boron phosphide in No. 216, Tl_B at the (111) CTB, ortho-twin, in the 0 charge state
functional: r2SCAN (VASP)
distance from Tl on the site closest to the fault plane to its nearest P neighbor: 2.344 angstrom
distance of the Tl atom from its nominal position when occupying the site nearest the fault plane: 0.03 angstrom
Bader charge of Tl far from the fault: 0.3 e
minimum Tl–P distance far from the fault plane: 2.342 angstrom
Tl off-site displacement (far from the fault plane): 0.01 angstrom
V_rel (far from the fault): 23.5 Å3